Computed values

| Crystal | Symmetry | Case | Method | Remark | Result |
|---|---|---|---|---|---|
| monoclinic MoWO6 | P2_1/m | +2% biaxial strain in the (001) plane | PET-MAD-S 1.6 (machine-learned potential) | - | ΔE vs. the undeformed cell 8.099 meV/atom; half-trace of the in-plane stress tensor (compression negative) 4.545 GPa |
| cubic Laves phase TaBe2 | - | - | r2SCAN+SOC | without LO-TO splitting | highest phonon wavenumber at q = 0 (without LO–TO splitting) 659 cm⁻¹ |
| monoclinic VWSe4 | P2_1/c | spins ferromagnetic | RPBE | - | calculated electronic band gap 0.00 eV |
| cubic SnHfCaPbO6 | F-43m | - | GGA-PBEsol | - | atomic volume 13.4 Å^3/atom |
| orthorhombic AlSc3N4 | Pmmm | +1.5% biaxial strain in the (100) plane | r²SCAN | - | atomic volume 11.0 Å^3/atom |
| orthorhombic AlInAsP | Pmm2 | - | GGA-PBEsol | - | GH 34.90 GPa; Young's modulus (Voigt–Reuss–Hill average) 89.75 GPa |
| tetragonal RuTiSr2O6 | I4/m | +3% uniaxial strain along [001], other dimensions held | SevenNet-0 (machine-learned potential) | - | ΔE vs. the undeformed cell 8.173 meV/atom; stress along the uniaxial loading direction (positive for tension) 6.742 GPa |
| tetragonal AgZnPt2 | P4/mmm | -3% biaxial strain in the (001) plane, other dimensions held | GGA-PBEsol | - | lowest ω_opt(Γ) (< 0 if imaginary) 115.0 cm⁻¹ |
| monoclinic In4AuCu7 | P2/m | - | MACE-MPA-0 (machine-learned potential) | - | lowest ω_opt(Γ) (< 0 if imaginary) -46.23 cm⁻¹ |
| tetragonal Cd4HgS4Se | I-4m2 | - | PET-OMAD-S (machine-learned potential) | - | lowest ω_opt(Γ) (< 0 if imaginary) 28.82 cm⁻¹ |
| rhombohedral Pd4GeSi3 | R3 | - | SevenNet-l3i5 (machine-learned potential) | without LO-TO splitting | highest phonon wavenumber at q = 0 (without LO–TO splitting) 270 cm⁻¹ |
| rhombohedral Al2GaInSe6 | R3 | - | MACE-MPA-0 (machine-learned potential) | - | GH 21.69 GPa; Young's modulus (Voigt–Reuss–Hill average) 58.39 GPa; C11 102.4 GPa; C12 57.22 GPa; C13 37.74 GPa; C33 101.1 GPa |
| Y2Te2Se | - | atomically thin sheet | GGA-PBEsol | - | VBM depth below vacuum 5.73 eV |
| Cu2NF | P-4m2 | - | GGA-PBE | - | density of states within about 0.2 eV of the Fermi energy 0.337 states/eV per atom; Fermi velocity averaged over the Fermi surface 3.414 10⁵ m/s |
| tetragonal GeHfO2S | P4/mmm | - | SevenNet-0 (machine-learned potential) | - | formation energy per atom -1.71 eV/atom |
| trigonal Zr2Si6C5Ge3 | P3m1 | - | GGA-PBE | - | crystallographic density Dx 4.412 g cm⁻³; nearest-neighbor distance averaged over all atoms 2.061 angstrom; a-axis lattice constant 3.273 angstrom; unit-cell edge length c 25.51 angstrom; avg. 1NN shell distance (Zr site) 2.090 angstrom |
| orthorhombic AlNaSTe | Pmm2 | - | r²SCAN | - | formation energy per atom -1.02 eV/atom |
| trigonal Al7GaN8 | P3m1 | at 3 GPa | GGA-PBE | - | effective mass of electrons 0.32 m0 |
| monoclinic Ga2ScYO6 | P2_1/c | -1% biaxial strain in the (001) plane | GGA-PBEsol | - | a-axis lattice constant 5.253 angstrom; cell parameter along the b axis 5.239 angstrom; unit-cell edge length c 9.788 angstrom; crystallographic density Dx 5.310 g cm⁻³; nearest-neighbor distance averaged over all atoms 1.903 angstrom; d_min(O–first shell) 1.830 angstrom |
| Ge5SiN8 | I-4 | -1.2% biaxial strain in the (001) plane | PBE0@PBE | - | calculated smallest direct gap 4.669 eV |
| KLaRu2O6 | P4/mmm | - | SevenNet-l3i5 (machine-learned potential) | - | GH 58.66 GPa; Young's modulus (Voigt–Reuss–Hill average) 157.6 GPa; C11 270.5 GPa; C12 93.32 GPa; C13 132.4 GPa; C33 251.1 GPa |
| rock-salt scandium nitride | - | -3% biaxial strain in the (001) plane | GGA-PBE | - | ΔE vs. the undeformed cell 31.59 meV/atom; half-trace of the in-plane stress tensor (compression negative) -15.77 GPa |
| orthorhombic thallium lead iodide | Cmcm | - | GGA-PBEsol | - | formation energy per atom -0.80 eV/atom |
| γ-lithium aluminate | - | - | optB88-vdW | - | effective mass of electrons 0.48 m0 |